When a (1 1 0)-oriented surface of NbRuCoAl intermetallic in No. 99 (6.5 Å thick) is calculated with r²SCAN (remark: doubtful), the density of states N(E) averaged over approximately EF ± 0.2 eV is 0.520 states/eV per atom. When a (11-20)-oriented PdTeSe surface in No. 156 (9.8 Å thick) is calculated with GGA-PBEsol, the density of states N(E) averaged over approximately EF ± 0.2 eV is 0.324 states/eV per atom.